formula	space group	functional	shear modulus G [GPa]	elastic modulus [GPa]
Pt5Al3	Pbam	r²SCAN	72	195
Sc35IrSb18P18	P3m1	r²SCAN	51	127
Y2Co2Si2C	C2/m	r²SCAN	84	206
Zr16FeSi7	I422	r²SCAN	79	195
CuTaO3	R-3c	r²SCAN	74	201
CuNbO3	C2/m	r²SCAN+U	25	65
Nb3Fe8Pt	R3m	r²SCAN	90	231
Ag2SiO3	P212121	r²SCAN+rVV10	19	53
CrAu4	I4/m	r²SCAN+rVV10	41	114
Ni7Ge4	Cmcm	r²SCAN	53	146
Cr9CoB6	I4/m	r²SCAN	193	441
TiBi2	I4/mcm	r²SCAN	38	98
pseudowollastonite-type BaGeO3	-	r²SCAN	30	78
fresnoite-type K2V3O8	-	r²SCAN	20	51
Hf5O2N5	C2/m	LDA	151	381
ordered Ba0.5Ca0.5I2	P2/c	r²SCAN+rVV10	9	23